According to DFT-r2SCAN, Pd$_{2}$PtSn$_{3}$Y$_{3}$ [P$\bar{6}$2m, no. 189] has an electronic density of states near the Fermi level (within about 0.2 eV) of 0.314 states/eV per atom.

At the DFT-PBEsol level, CHf$_{2}$Tl MAX phase shows an electronic density of states near the Fermi level (within about 0.4 eV) of 0.271 states/eV per atom.

At the PBEsol+D3 level, an In dopant on an Al site ($\mathrm{In_{Al}}$) in AlGa$_{3}$P$_{4}$ [I2$_{1}$2$_{1}$2$_{1}$, no. 24] (1 of 4 replaced) (remark: doubtful: it includes the strain energy of another functional's geometry) shows a substitution energy E$_{sub}$ of 0.82 eV.

According to optPBE-vdW, Y substituting for Hf (site 1 of 2) in CaHf3Pd12 [P4/mmm] (1 in 6) has a substitution energy E$_{sub}$ of -0.05 eV.

According to PET-OMat-S (machine-learned potential), an In dopant on an Al site ($\mathrm{In_{Al}}$) in AlC$_{2}$Nb$_{2}$W [P6$_{3}$mc, no. 186] (1 of 8 replaced) has a substitution energy E$_{sub}$ of 0.74 eV.

At the vdW-DF2 level, Mg$_{6}$NO$_{14}$W$_{3}$ [Cm, no. 8] (middle pair) (remark: doubtful: it includes the strain energy of another functional's geometry) shows a pair binding energy (negative = bound) of -0.563 eV.

At the DFT-r2SCAN level, a neutral vacancy on the Fe sublattice ($\mathrm{V_{Fe}}$) (next to 2 Mn and 6 Si) in FeMnSi [P3m1, no. 156] (simulation box of 36 atoms) (remark: not the ground state; doubtful) shows a mean outward relaxation of the nearest neighbours around the defect of -0.090 angstrom and a maximum host-atom displacement Δr$_{max}$ of 0.180 angstrom.

According to DFT-HSE06, CrISe [P2$_{1}$/m, no. 11] (remark: doubtful: it includes the strain energy of another functional's geometry) has a formation energy from the elements of -0.81 eV/atom.

According to DFT-HSE06, Li substituting for Zn (site 3 of 3) in CdZn5Te6 [P-4m2] (1 in 10) has a calculated largest energy gap near the Fermi level of 1.998 eV and a calculated energy gap between occupied and unoccupied states of 0.000 eV.

At the r2SCAN+SOC level, AlRu$_{3}$Sc$_{2}$ [Cmmm, no. 65] shows an electronic density of states near the Fermi level (within about 0.2 eV) of 0.788 states/eV per atom.

At the DFT-PBEsol level, HfLi$_{4}$Pb$_{4}$Rh$_{4}$Ti$_{3}$ [P$\bar{4}$3m, no. 215] shows a longitudinal wave speed c$_{L}$ in a polycrystal of 4.382 km s⁻¹, a polycrystalline shear wave velocity of 2.231 km s⁻¹ and a Debye temperature derived from elastic moduli of 295.2 K.

According to DFT-r2SCAN, CrHf$_{4}$N$_{5}$ [R$\bar{3}$m, no. 166] has an a of 3.168 angstrom and a c lattice constant of 38.10 angstrom.